Simulation summary

monoclinic LiCr$_5$Se$_8$ [C2/m, no. 12] was studied in r2SCAN fit to orders, mean field, where its MFA Curie temperature from a fit to different magnetic orderings equals 364 K.
cubic Mn$_3$CrO$_6$ [Ia$\bar{3}$, no. 206] (transition: Curie) was studied in r2SCAN+U fit to orders, where its MFA Curie temperature from a fit to different magnetic orderings equals 207 K, its Weiss temperature θ from a fit to spin-configuration energies equals 168 K, its width of the magnon spectrum from mapping the energies of magnetic orders onto a spin model equals 70 meV and its spin-wave stiffness D from energy mapping equals 17 meV Å².
Within r2SCAN+U fit to orders, trigonal KFe$_3$SiO$_7$ [P3, no. 143] (transition: Curie) is found to have a MFA Curie temperature from a fit to different magnetic orderings of 848 K, a Weiss temperature θ from a fit to spin-configuration energies of -844 K, a width of the magnon spectrum from mapping the energies of magnetic orders onto a spin model of 134 meV and a spin-wave stiffness D from energy mapping of 288 meV Å².
Within r2SCAN+U fit to orders, mean field, orthorhombic Nd$_3$FeO$_6$ [Cmc2$_1$, no. 36] is found to have a MFA Curie temperature from a fit to different magnetic orderings of 18 K.
Cr2VWO8 [Immm] (transition: Curie) was studied in PBE+U fit to orders, mean field, where its MFA Curie temperature from a fit to different magnetic orderings equals 174 K.
monoclinic Ba$_2$Ca$_3$Gd$_2$Te$_8$ [P2, no. 3] (transition: Curie) was studied in r2SCAN+rVV10 fit to orders, mean field, where its MFA Curie temperature from a fit to different magnetic orderings equals 20 K.
rhombohedral BaFeO$_3$ [R3m, no. 160] (transition: Curie) was studied in r2SCAN fit to orders, where its MFA Curie temperature from a fit to different magnetic orderings equals 1095 K, its Weiss temperature θ from a fit to spin-configuration energies equals -911 K and its width of the magnon spectrum from mapping the energies of magnetic orders onto a spin model equals 139 meV.
Within r2SCAN+U fit to orders, mean field, double perovskite Bi$_2$NiMnO$_6$ [P2$_1$/c, no. 14] is found to have a MFA Curie temperature from a fit to different magnetic orderings of 216 K.
Within r2SCAN fit to orders, mean field, triclinic NiP$_3$O$_9$ [P1, no. 1] is found to have a MFA Curie temperature from a fit to different magnetic orderings of 13 K.
Rb2NaMnF6 [I4/mmm] was studied in r2SCAN+U fit to orders, mean field, where its MFA Curie temperature from a fit to different magnetic orderings equals 1 K.
VOBr2 [Imm2] was studied in r2SCAN+U+rVV10 fit to orders, mean field, where its MFA Curie temperature from a fit to different magnetic orderings equals 30 K.
Within r2SCAN+U fit to orders, monoclinic RaNiMn$_2$O$_6$ [Cm, no. 8] (transition: Curie) is found to have a MFA Curie temperature from a fit to different magnetic orderings of 100 K and a width of the magnon spectrum from mapping the energies of magnetic orders onto a spin model of 28 meV.
Within r2SCAN+U fit to orders, mean field, tetragonal MnOF [P4$_1$2$_1$2, no. 92] (transition: Curie) is found to have a MFA Curie temperature from a fit to different magnetic orderings of 182 K.
Within r2SCAN+rVV10 fit to orders, mean field, spinel CdCr$_2$S$_4$ (transition: Curie) is found to have a MFA Curie temperature from a fit to different magnetic orderings of 238 K.
Within r2SCAN+rVV10 fit to orders, orthorhombic NbVO$_4$ [P2$_1$2$_1$2$_1$, no. 19] (transition: Curie) is found to have a MFA Curie temperature from a fit to different magnetic orderings of 290 K, a Weiss temperature θ from a fit to spin-configuration energies of 290 K, a width of the magnon spectrum from mapping the energies of magnetic orders onto a spin model of 135 meV and a spin-wave stiffness D from energy mapping of 203 meV Å².
Within r2SCAN+U fit to orders, mean field, triclinic MnAs$_2$O$_5$ [P1, no. 1] (transition: Curie) is found to have a MFA Curie temperature from a fit to different magnetic orderings of 230 K.
Within r2SCAN+U fit to orders, cubic CoMnFe$_4$O$_8$ [F$\bar{4}$3m, no. 216] (transition: Curie) is found to have a MFA Curie temperature from a fit to different magnetic orderings of 608 K.
monoclinic CoFe$_4$GaO$_8$ [P2/m, no. 10] (transition: Curie) was studied in r2SCAN+U fit to orders, where its MFA Curie temperature from a fit to different magnetic orderings equals 299 K, its Weiss temperature θ from a fit to spin-configuration energies equals -104 K, its width of the magnon spectrum from mapping the energies of magnetic orders onto a spin model equals 96 meV and its spin-wave stiffness D from energy mapping equals 67 meV Å².
Within r2SCAN+U fit to orders, orthorhombic Fe$_2$O$_3$ [Imma, no. 74] (transition: Curie) is found to have a MFA Curie temperature from a fit to different magnetic orderings of 1153 K, a Weiss temperature θ from a fit to spin-configuration energies of -1192 K, a width of the magnon spectrum from mapping the energies of magnetic orders onto a spin model of 161 meV and a spin-wave stiffness D from energy mapping of 865 meV Å². Experiment gives Fe2O3 (hematite, R-3c) a Curie-Weiss temperature of -2000 K.
Within r2SCAN fit to orders, mean field, cubic LiFeCr$_4$Se$_8$ [F$\bar{4}$3m, no. 216] (transition: Curie) is found to have a MFA Curie temperature from a fit to different magnetic orderings of 408 K.